Calculated properties

formula, case, method, remark, log10 of the rate constant for desorption in s⁻¹ at 200 °C, log10 of the rate constant for desorption in s⁻¹ at 300 °C, log10 of the rate constant for desorption in s⁻¹ at 400 °C
Hacac adsorbed on Co(0001), Hacac: acetylacetone (enol), detailed balance with unit sticking on optB88-vdW//rev-vdW-DF2, the same calculation in rev-vdW-DF2 missed its lab check on binding energies, 7.4, 9.4, 10.8
CH3CHO on the Co/Si-terminated (110) surface of CoSi2, -, detailed balance with unit sticking on r2SCAN+rVV10//rev-vdW-DF2, the same calculation in rev-vdW-DF2 missed its lab check on binding energies, -1.8, 1.6, 3.9
AlCl3 adsorbed on Al-terminated γ-TiAl(110), -, detailed balance with unit sticking on r2SCAN+rVV10//rev-vdW-DF2, the same calculation in rev-vdW-DF2 missed its lab check on binding energies; the slab's lower magnetic state isn't used, -5.4, -1.6, 1.0
CH3CH(CH3)NCHCHNC(CH2)CH3 on the Ni/Si-terminated (111) surface of NiSi, -, detailed balance with unit sticking on rev-vdW-DF2, this method missed its lab check on binding energies, -23.2, -15.5, -10.1